| formula | system | theory | remark | net Rh loading per cycle at T = 100 °C [atoms/nm²] | net Rh loading per cycle at T = 200 °C [atoms/nm²] |
|---|---|---|---|---|---|
| thermally driven ALD of Rh on Rh(100) with (1,5-cyclooctadiene)(2,4-pentanedionato)rhodium followed by HCOOH | doses: 10 Pa for 2 s then 100 Pa for 10 s, with 5 s purges, acac: acetylacetonate, cod: 1,5-cyclooctadiene | a mean-field microkinetic model on r2SCAN+rVV10//rev-vdW-DF2 (worse than guessing on published processes) | this model missed its lab check; the model has no sink for the precursor's carbon, so any that stays limits growth; no growth of Rh, with solid C favoured; that may be false, as this functional puts deposition too far uphill | 0.00 | 0.00 |